crystal; symmetry; case; theory; result
ordered ScIn0.5Ga0.5O3; R3; R3 configuration, 33% heteroatomic pairs; DFT-LDA; theoretical band gap 2.93 eV
HfZr2VN4; C2; spins alternating (110) planes; r2SCAN+rVV10; "DOS within ~0.4 eV of EF 0.307 states/eV per atom; maximum local spin moment 1.967 μB"
Si3TeO8; C2; -; DFT (PBEsol); CBM effective mass 1.47 m_0
CdSn3O4; I4mm; at 8 GPa; HSE06+D3; (V − V0)/V0 -12.12 %
Mn6FeAlO2; Fm-3m; -; PBEsol+SOC; "DOS within ~0.2 eV of EF 0.554 states/eV per atom; maximum local spin moment 2.997 μB; maximum absolute m_orb over all atomic sites 0.065 μB"
FeV2InN; P4/mmm; -; rMGGAC; "DOS within ~0.2 eV of EF 0.730 states/eV per atom; spin polarization ratio near the Fermi energy -36.52 %; maximum local spin moment 2.564 μB"
Mo2PtCo5; Amm2; -; r2SCAN meta-GGA; E_f 0.03 eV atom⁻¹
Tl2PdF3Br; Amm2; +2.25% shear, axes [001] and [100]; PBEsol+DMFT; theoretical band gap 1.07 eV